First-principles data

Compound & Symmetry & Functional & Remark & Total magnetic moment per atom [μB per atom] \\
\hline
Y$_2$O$_2$Se & P$\bar{3}$m1 & r2SCAN & - & 0.00 \\
ScPd$_2$Si$_2$ & I4/mmm & r2SCAN & - & 0.00 \\
La$_2$InN & Cmcm & r2SCAN & - & 0.00 \\
MgHgSe2 & I-42d & r2SCAN+rVV10 & - & 0.00 \\
MnGeO$_3$ perovskite & - & r2SCAN & - & 0.00 \\
Co$_3$N & P6$_3$22 & r2SCAN & - & 0.00 \\
Ga-1212 (Sr$_2$YCu$_2$GaO$_7$) & - & r2SCAN & - & 0.00 \\
RbMnF$_4$·H$_2$O & C2/c & r2SCAN+U & - & 0.00 \\
MgNi$_2$F$_6$ & P$\bar{3}$1m & r2SCAN+U & the magnetic order is undecided & 0.00 \\
ZrMoO$_4$ & Cmmm & r2SCAN & the magnetic order is undecided & 0.33 \\
CsLi$_2$(OH)$_3$ & P2$_1$/m & r2SCAN & - & 0.00 \\
CsHSeO$_4$ & P2$_1$/c & r2SCAN & - & 0.00 \\
Nb$_3$Fe$_{20}$B$_6$ & Fm$\bar{3}$m & r2SCAN & - & 1.48 \\
ZrWO$_4$ & P2/c & r2SCAN & - & 0.00 \\
zinc-blende BP & F$\bar{4}$3m & r2SCAN+U+rVV10 & - & 0.00 \\
Ba$_3$Y$_2$O$_5$F$_2$ & I4/mmm & r2SCAN & - & 0.00 \\